Calculated properties

Formula & Symmetry & Case & Method & Remark & ⁴⁷Ti quadrupolar coupling constant [MHz] \\
\hline
HfZrO4 & Pc & F on O's site next to Ti on Hf's site, polar orthorhombic phase, Hf and Zr in alternate (001) planes, charge -1, spin 1, on the O site with 2 Hf and 1 Zr at a mean 2.11 Å, about C1 symmetry, nucleus: Ti with 6 O at 2.16 to 2.40 Å and 1 F at 2.19 Å, part of the defect and with the most spin & PBEsol on HSE06 geometries & not checked against measurements & -23.1 \\